Formula & Space group & Case & Method & Remark & Substitution energy [eV] \\
\hline
Ti$_{2}$NbCN$_{2}$ & P3m1 & B dopant on a C site, 1 in 4 & PET-OMAD-S (machine-learned potential) & - & 0.68 \\
SiSn & P3m1 & Mg substituting for Sn (site 4 of 6), 1 in 18 & r²SCAN+D3(BJ) & doubtful: it includes the strain energy of another functional's geometry & 1.06 \\
Se & P3$_{1}$21 & Br at a substitutional site, 1 in 27 & DFT (LDA) & doubtful: it includes the strain energy of another functional's geometry & 0.26 \\
In$_{3}$ScAl$_{2}$N$_{6}$ & P31m & Sn dopant on an In site, 1 in 9 & DFT (LDA) & doubtful: it includes the strain energy of another functional's geometry & 0.88 \\
NaCl-type SnAs & - & Si dopant on an As site, 1 in 16 & DFT (PBE) & - & 0.84 \\
half-Heusler TiNiSn & F-43m & La substituting for Ti, 1 in 8 & PET-OMat-S (machine-learned potential) & - & 0.82 \\
Cs$_{2}$AgSbCl$_{6}$ & I4/mmm & Te dopant on a Cl site, 1 in 18 & DFT (PBE) & doubtful: it includes the strain energy of another functional's geometry & 2.67 \\
Si$_{3}$C & Imm2 & P dopant on a Si site (site 3 of 3), 1 in 24 & PET-OMat-S (machine-learned potential) & - & 0.83 \\
HfZrGe$_{2}$S$_{2}$ & P4mm & Br dopant on a S site (next to 4 Hf and 1 Zr), 1 in 8 & DFT (PBE) & - & 1.76 \\
NiTe$_{2}$ & C2/m & Cr dopant on a Ni site, under -0.75% of biaxial strain in the (10-10) plane, 1 in 8 & rev-vdW-DF2 & - & 0.71 \\
Hg$_{3}$Zn$_{3}$Se$_{3}$Te$_{2}$S & P31m & Ga dopant on a Zn site, 1 in 9 & MACE-MPA-0 (machine-learned potential) & - & 0.42 \\
Ga$_{2}$Al$_{2}$NP$_{3}$ & C2 & Ge dopant on a N site, 1 in 4 & PW91 & doubtful: it includes the strain energy of another functional's geometry & 2.56 \\
ordered Ge$_{0.875}$Sn$_{0.125}$ & P3m1 & P dopant on a Sn site, 1 in 4 & DFT (PBE) & doubtful: it includes the strain energy of another functional's geometry & 0.13 \\
ordered Ba$_{0.75}$Sr$_{0.25}$Si$_{2}$ & C2/m & Ge dopant on a Si site (site 3 of 4), 1 in 24 & DFT (PBEsol) & - & -0.12 \\
ordered Ge$_{1.5}$Si$_{1.5}$N$_{4}$ & C2 & In dopant on a Si site (site 2 of 2), 1 in 6 & DFT (PBE) & doubtful: it includes the strain energy of another functional's geometry & 3.99 \\
TiTaGe$_{2}$Si$_{2}$ & C2 & Sc dopant on a Ta site, 1 in 6 & DFT (PBEsol) & - & -0.35 \\